LDA predicts that a (001) film of Co2 Pt1 (thickness: approx. 11 Å) (remark: doubtful) has a spin polarization around the Fermi energy of -59.71 %.
HSE06 predicts that Ni replacing Fe in Fe2 Ga1 O9 Sr3 (P-3m1) (1 out of 6) (remark: doubtful: it includes the strain energy of another functional's geometry) has a substitution energy E_sub of 2.47 eV.
HSE06 gives Cd2 Se3 Te1 Zn2 (R3m) an average volume per atom of 27.5 Å³/atom.
HSE06 gives B1 Rh3 Sn1 (100) (P4/mbm) (11.4 Å slab) a density of states within about 0.2 eV of the Fermi energy of 0.224 states/eV per atom.
PET-MAD-S 1.6 (machine-learned potential) predicts that Hg replacing Sb in Cu1 S4 Sb1 Sn1 (Imma) (1 out of 4) has a substitution energy E_sub of 0.28 eV.
r²SCAN predicts that a (10-10) film of PrCd2 (about 9 Å thick, with Pb for the outermost Cd) has an electron work function of 4.31 eV.
PET-OMat-S (machine-learned potential) predicts that Ca1 Ir1 Sr2 (010) (Pnma) (14.5 Å slab) has an E_surf of 0.30 J/m^2.
DD-r2SCANH gives Ba2 Bi1 Hg2 K2 Sb1 (P-4m2) a computed bandgap energy of 1.26 eV.